Formula, Space group, Case, Theory, Result
Br2Cl4Fr2KSc, I4/mmm, -, TASK, calculated minimum direct band gap 4.871 eV
Ba2O8Sn3, C2/m, ε_biax = +1.5% in the (001) plane, DFT-HSE06, "calculated minimum direct band gap 4.332 eV; energy difference ΔE with respect to the unstrained lattice 2.953 meV atom⁻¹; average in-plane normal stress (+ tensile, − compressive) 1.920 GPa"